DFT results

formula; symmetry; case; theory; average distance between the defect C atom and 4 neighboring C atoms [angstrom]
3C-SiC; F-43m, No. 216; substitutional Al impurity at the Si site next to a C-on-Si antisite, 3C, q = -1, Cs symmetry; HSE06 at r²SCAN's lattice; 1.665